Calculated properties

## orthorhombic ZrSi2 (zirconium disilicide) in Cmcm, no. 63, vacancy-mediated tungsten diffusion, substitutional on the Zr site, bound to V_Zr, lattice parameters c < a < b
PBEsol on r2SCAN geometries results
remark: the same calculation in r2SCAN missed its lab check; an upper bound
activation energy of diffusion at a fixed vacancy concentration: 4.59 eV

## gaseous HfCp(NH2)2, name: diamido(cyclopentadienyl)hafnium
G0W0@ωB97X-D3(BJ)//ωB97X-D3(BJ) results
remark: not checked against measurements
EB of occupied level 7 (numbered from the HOMO, degenerate levels grouped): 13.7 eV
EB of occupied level 8 (numbered from the HOMO, degenerate levels grouped): 13.8 eV
EB of occupied level 9 (numbered from the HOMO, degenerate levels grouped): 15.5 eV
EB of occupied level 10 (numbered from the HOMO, degenerate levels grouped): 17.5 eV
EB of occupied level 11 (numbered from the HOMO, degenerate levels grouped): 18.0 eV
EB of occupied level 12 (numbered from the HOMO, degenerate levels grouped): 22.5 eV